amorphous HfO2 slab, bare before O was replaced by 2 F at 0.8 per nm², recoil ejection of F from the surface, 1.19 nm² slab at 0 K, F launched at 9.467 eV along the outward normal from 0.57 Å below the top atom, 2 bonds to substrate Hf, single run
functional: r2SCAN molecular dynamics
remark: the fragment may still share charge with the slab where its flight was stopped; a learned potential made the glass
instantaneous restoring force experienced by F at time 5.58 fs: 2.57 eV/Å
instantaneous restoring force experienced by F at time 11.57 fs: 2.93 eV/Å
instantaneous restoring force experienced by F at time 17.05 fs: 2.63 eV/Å
instantaneous restoring force experienced by F at time 24.31 fs: 2.12 eV/Å
instantaneous restoring force experienced by F at time 32.37 fs: 1.61 eV/Å
instantaneous restoring force experienced by F at time 41.22 fs: 1.13 eV/Å